DFT results

## a Si dangling bond (backed by two Si and one O) with added OH near the interface of La-doped HfO2/SiO2 on Si(001), 0.4 Å into the Si from interface 4, the lower (001) face of Si against SiO2
DFT-r2SCAN results
remark: one site in one model; the site was built around H, so may be tight; a lower structure may be missing; not checked against measurements
OH-radical binding energy (bound if >0), q = 0 before and after binding: 5.23 eV
binding energy (positive if bound) relative to a free OH radical (Fermi level at the VBM of Si): 5.23 eV
binding energy (positive if bound) relative to a free OH radical (Fermi level at mid-gap of Si): 5.23 eV
binding energy (positive if bound) relative to a free OH radical (Fermi level at the CBM of Si): 5.23 eV

## C dangling bond (backed by three C, a C on a Si site of the top layer) with added OH near the interface of SiO2 on the polar faces of 4H-SiC (model 4), d = 1.1 Å into 4H-SiC, interface 1: SiO2/Si-face 4H-SiC(0001)
DFT-r2SCAN results
remark: one site in one model; the site was built around H, so may be tight; a lower structure may be missing; not checked against measurements
OH-radical binding energy (bound if >0), q = 0 before and after binding: 3.76 eV
binding energy (positive if bound) relative to a free OH radical (Fermi level at the VBM of 4H-SiC): 2.71 eV
binding energy (positive if bound) relative to a free OH radical (Fermi level at mid-gap of 4H-SiC): 3.76 eV
binding energy (positive if bound) relative to a free OH radical (Fermi level at the CBM of 4H-SiC): 3.76 eV

## Si dangling bond (backed by two O and one Si) with added OH near the interface of SiO2 on Si0.75Ge0.25(110) strained to Si, in the amorphous SiO2, 1.4 Å away from interface 1
HISS results
remark: one site in one model; the site was built around H, so may be tight; a lower structure may be missing; not checked against measurements
OH-radical binding energy (bound if >0), q = 0 before and after binding: 5.52 eV
binding energy (positive if bound) relative to a free OH radical (Fermi level at the VBM of Si0.75Ge0.25): 5.03 eV
binding energy (positive if bound) relative to a free OH radical (Fermi level at mid-gap of Si0.75Ge0.25): 5.52 eV
binding energy (positive if bound) relative to a free OH radical (Fermi level at the CBM of Si0.75Ge0.25): 5.52 eV